At the r2SCAN level, zinc-blende InP (F-43m) shows an electron effective mass of 0.07 m_e. In the lab, it shows an electron mass of 0.077 m_e (at Γ).